Computed values

We ran r2SCAN+U on MgTiO2 in C2 and found that its net spin moment is 0.00 μB/atom.

We ran DFT-r2SCAN on CaZrSe<sub>3</sub> in C2/m and found that its net spin moment is 0.00 μB/atom.

We ran r2SCAN+rVV10 on Mg<sub>2</sub>Al<sub>2</sub>Se<sub>5</sub> in P-3m1 and found that its net spin moment is 0.00 μB/atom.

We ran r2SCAN+rVV10 on TiRu2P3 in Pmn21 (remark: the magnetic order is undecided) and found that its net spin moment is 0.02 μB/atom.

When YBiCoS5 in P21 is calculated with r2SCAN+rVV10 (remark: the magnetic order is undecided), the net spin moment is 0.12 μB/atom.

We ran r2SCAN+rVV10 on MgC in Pma2 and found that its net spin moment is 0.00 μB/atom.

We ran r2SCAN+rVV10 on Ti<sub>2</sub>SiN<sub>4</sub> in Pmma and found that its net spin moment is 0.00 μB/atom.

When CoBrCl in I2<sub>1</sub>2<sub>1</sub>2<sub>1</sub> is calculated with r2SCAN+U, the net spin moment is 0.00 μB/atom.

When Bi<sub>4</sub>OTe<sub>3</sub>IF<sub>3</sub> in P3m1 is calculated with DFT-r2SCAN, the net spin moment is 0.00 μB/atom.

We ran DFT-r2SCAN on NaSrRuTcO6 in R3 and found that its net spin moment is 0.00 μB/atom.

We ran DFT-r2SCAN on MgNb in R-3m (remark: the magnetic order is undecided) and found that its net spin moment is 0.11 μB/atom.

When CoFe<sub>2</sub>F<sub>8</sub> in C2/m is calculated with r2SCAN+U, the net spin moment is 0.00 μB/atom.

When Cu2NiWS5 in P-421m is calculated with r2SCAN+rVV10, the net spin moment is 0.00 μB/atom.

We ran DFT-r2SCAN on Li<sub>5</sub>Fe<sub>4</sub>CoAs<sub>5</sub> in P4/n and found that its net spin moment is 0.00 μB/atom.

When ScCr<sub>3</sub>Te<sub>6</sub> in P-31c is calculated with r2SCAN+rVV10, the net spin moment is 0.90 μB/atom.

When Bi2PdHfSe6 in P-3m1 is calculated with r2SCAN+rVV10, the net spin moment is 0.00 μB/atom.

When La6CoIn2 in I4/mmm is calculated with DFT-r2SCAN, the net spin moment is 0.00 μB/atom.

We ran DFT-r2SCAN on Ti<sub>3</sub>RuGa<sub>2</sub>Ge<sub>3</sub> in I4mm and found that its net spin moment is 0.00 μB/atom.

When BeGa<sub>2</sub>O<sub>4</sub> in Fd-3m is calculated with DFT-r2SCAN, the net spin moment is 0.00 μB/atom.

We ran r2SCAN+rVV10 on Cu5Se3 in P-3m1 and found that its net spin moment is 0.00 μB/atom.

We ran DFT-r2SCAN on CuSc<sub>3</sub>O<sub>6</sub> in P2/c and found that its net spin moment is 0.00 μB/atom.

We ran DFT-r2SCAN on Nd<sub>4</sub>Sb<sub>2</sub>O in I4/mmm (remark: 4f moments left out) and found that its net spin moment is 0.00 μB/atom.

When Rh<sub>3</sub>PtIn<sub>2</sub>Sb<sub>2</sub> in Pm is calculated with r2SCAN+rVV10, the net spin moment is 0.00 μB/atom.

We ran DFT-r2SCAN on TbCrO3 in Pnma (remark: 4f moments left out) and found that its net spin moment is 0.00 μB/atom.

We ran DFT-r2SCAN on MgMn<sub>4</sub>Ge<sub>3</sub> in Cmmm and found that its net spin moment is 0.00 μB/atom.

We ran r2SCAN+U on Ni<sub>10</sub>Si<sub>3</sub>O<sub>16</sub> in R-3m (remark: the magnetic order is undecided) and found that its net spin moment is 0.28 μB/atom.

When FeSc<sub>2</sub>AlO<sub>6</sub> in P-6m2 is calculated with DFT-HSE06, the net spin moment is 0.00 μB/atom.

We ran DFT-r2SCAN on InNbWN4 in P4/nmm and found that its net spin moment is 0.00 μB/atom.

When Y<sub>2</sub>GeTe<sub>4</sub> in C2 is calculated with r2SCAN+rVV10, the net spin moment is 0.00 μB/atom.

We ran DFT-r2SCAN on MoGa<sub>2</sub>B in P4/nmm and found that its net spin moment is 0.00 μB/atom.

We ran DFT-r2SCAN on La<sub>2</sub>PtGe in P2<sub>1</sub>/m and found that its net spin moment is 0.00 μB/atom.

When In<sub>2</sub>N in I-42d is calculated with DFT-r2SCAN, the net spin moment is 0.00 μB/atom.